YZnAsO [P4/nmm], carriers: electrons by a calculation of masses (PBEsol's bands fitted to HSE06's, with spin-orbit coupling) → minimum eigenvalue of the electron effective mass tensor at the HSE06 level 0.35 mₑ, effective mass m* of electrons along the axis of largest mass from the HSE06 hybrid functional 1.24 mₑ, n-type DOS effective mass md* at the HSE06 level 0.50 mₑ, assured electron DOS mass mde calculated with the HSE06 hybrid functional 0.41 mₑ, HSE06 conduction-band complexity factor 1.1, assured HSE06 conduction-band complexity factor 1.1
orthorhombic Ca2HfS4 [Pbam], carriers: electrons by a calculation of masses (PBEsol's bands fitted to HSE06's, without spin-orbit coupling) → minimum eigenvalue of the electron effective mass tensor at the HSE06 level 0.25 mₑ, effective mass m* of electrons along the axis of largest mass from the HSE06 hybrid functional 2.85 mₑ, n-type DOS effective mass md* at the HSE06 level 0.88 mₑ, assured electron DOS mass mde calculated with the HSE06 hybrid functional 0.88 mₑ, HSE06 conduction-band complexity factor 1.9, assured HSE06 conduction-band complexity factor 1.9
orthorhombic AgCuS [Cmcm], carriers: electrons by a calculation of masses (PBEsol's bands fitted to HSE06's, with spin-orbit coupling) → minimum eigenvalue of the electron effective mass tensor at the HSE06 level 0.43 mₑ, effective mass m* of electrons along the axis of largest mass from the HSE06 hybrid functional 0.79 mₑ, n-type DOS effective mass md* at the HSE06 level 0.92 mₑ, assured electron DOS mass mde calculated with the HSE06 hybrid functional 0.58 mₑ, HSE06 conduction-band complexity factor 2.0, assured HSE06 conduction-band complexity factor 1.3
MgAl3Te4I [P3m1], carriers: electrons by a calculation of masses (PBEsol's bands fitted to HSE06's, with spin-orbit coupling) → minimum eigenvalue of the electron effective mass tensor at the HSE06 level 0.29 mₑ, effective mass m* of electrons along the axis of largest mass from the HSE06 hybrid functional 3.65 mₑ, n-type DOS effective mass md* at the HSE06 level 2.07 mₑ, assured electron DOS mass mde calculated with the HSE06 hybrid functional 2.07 mₑ, HSE06 conduction-band complexity factor 10.9, assured HSE06 conduction-band complexity factor 10.9
chalcopyrite ZnSiAs2 [I-42d], carriers: both by a calculation of masses (PBEsol's bands fitted to HSE06's, with spin-orbit coupling) → minimum eigenvalue of the electron effective mass tensor at the HSE06 level 0.28 mₑ, effective mass m* of electrons along the axis of largest mass from the HSE06 hybrid functional 0.55 mₑ, n-type DOS effective mass md* at the HSE06 level 0.53 mₑ, assured electron DOS mass mde calculated with the HSE06 hybrid functional 0.42 mₑ, HSE06 conduction-band complexity factor 1.9, assured HSE06 conduction-band complexity factor 1.3
rhombohedral LiGeBr3 [R3c], carriers: both by a calculation of masses (PBEsol's bands fitted to HSE06's, with spin-orbit coupling) → minimum eigenvalue of the electron effective mass tensor at the HSE06 level 0.82 mₑ, effective mass m* of electrons along the axis of largest mass from the HSE06 hybrid functional 1.24 mₑ, n-type DOS effective mass md* at the HSE06 level 4.31 mₑ, assured electron DOS mass mde calculated with the HSE06 hybrid functional 1.87 mₑ, HSE06 conduction-band complexity factor 8.2, assured HSE06 conduction-band complexity factor 1.2
cubic Ba2CaWO6 [Fm-3m], carriers: both by a calculation of masses (PBEsol's bands fitted to HSE06's, with spin-orbit coupling only for holes) → minimum eigenvalue of the electron effective mass tensor at the HSE06 level 0.84 mₑ, effective mass m* of electrons along the axis of largest mass from the HSE06 hybrid functional 0.84 mₑ, n-type DOS effective mass md* at the HSE06 level 2.16 mₑ, assured electron DOS mass mde calculated with the HSE06 hybrid functional 2.16 mₑ, HSE06 conduction-band complexity factor 4.1, assured HSE06 conduction-band complexity factor 4.1
cubic K2RhInH6 [Fm-3m], carriers: electrons by a calculation of masses (PBEsol's bands fitted to HSE06's, without spin-orbit coupling) → minimum eigenvalue of the electron effective mass tensor at the HSE06 level 0.30 mₑ, effective mass m* of electrons along the axis of largest mass from the HSE06 hybrid functional 0.30 mₑ, n-type DOS effective mass md* at the HSE06 level 4.73 mₑ, assured electron DOS mass mde calculated with the HSE06 hybrid functional 4.73 mₑ, HSE06 conduction-band complexity factor 63.0, assured HSE06 conduction-band complexity factor 63.0
hexagonal CaIn2N2 [P6_3/mmc], carriers: both by HSE06 hybrid DFT → minimum eigenvalue of the electron effective mass tensor at the HSE06 level 0.11 mₑ, effective mass m* of electrons along the axis of largest mass from the HSE06 hybrid functional 0.19 mₑ, n-type DOS effective mass md* at the HSE06 level 0.15 mₑ, assured electron DOS mass mde calculated with the HSE06 hybrid functional 0.15 mₑ, HSE06 conduction-band complexity factor 1.0, assured HSE06 conduction-band complexity factor 1.0
monoclinic Sr3SnSeS3 [Cm], carriers: both by a calculation of masses (PBEsol's bands fitted to HSE06's, with spin-orbit coupling) → minimum eigenvalue of the electron effective mass tensor at the HSE06 level 0.09 mₑ, effective mass m* of electrons along the axis of largest mass from the HSE06 hybrid functional 24.39 mₑ, n-type DOS effective mass md* at the HSE06 level 0.82 mₑ, assured electron DOS mass mde calculated with the HSE06 hybrid functional 0.54 mₑ, HSE06 conduction-band complexity factor 6.6, assured HSE06 conduction-band complexity factor 3.7